Simulation summary

According to r2SCAN, cubic YMgPtCu (F-43m, cubic) has a mean Y Bader volume of 14.3 Å^3, a mean Mg Bader volume of 6.2 Å^3, a mean Pt Bader volume of 32.0 Å^3 and a mean Cu Bader volume of 21.2 Å^3.
According to r2SCAN, orthorhombic Y3ScSn2C (Immm, orthorhombic) has a mean Y Bader volume of 17.1 Å^3, a mean Sc Bader volume of 11.8 Å^3, a mean Sn Bader volume of 45.6 Å^3 and a mean C Bader volume of 18.1 Å^3.
At the r2SCAN level, Y2RhCu3Ge4 (P-4m2) shows a mean Y Bader volume of 15.7 Å^3, a mean Rh Bader volume of 19.7 Å^3, a mean Cu Bader volume of 14.7 Å^3 and a mean Ge Bader volume of 18.6 Å^3.
According to r2SCAN, trigonal RbNaSnF6 (P-31c, trigonal) has a mean Rb Bader volume of 27.7 Å^3, a mean Na Bader volume of 8.3 Å^3, a mean Sn Bader volume of 9.3 Å^3 and a mean F Bader volume of 18.0 Å^3.
According to r2SCAN, cubic Hf3Al2N (P4132, cubic) has a mean Hf Bader volume of 15.7 Å^3, a mean Al Bader volume of 18.9 Å^3 and a mean N Bader volume of 12.0 Å^3.
At the r2SCAN+rVV10 level, monoclinic NiPdTaTe3 (P21/m, monoclinic) shows a mean Ni Bader volume of 12.2 Å^3, a mean Pd Bader volume of 19.0 Å^3, a mean Ta Bader volume of 14.5 Å^3 and a mean Te Bader volume of 32.4 Å^3.
According to r2SCAN, Cu7Ag3 (P4/mmm) has a mean Cu Bader volume of 11.7 Å^3 and a mean Ag Bader volume of 16.8 Å^3.
At the r2SCAN level, tetragonal La4CuAg (P4/mmm, tetragonal) shows a mean La Bader volume of 30.8 Å^3, a mean Cu Bader volume of 27.1 Å^3 and a mean Ag Bader volume of 31.4 Å^3.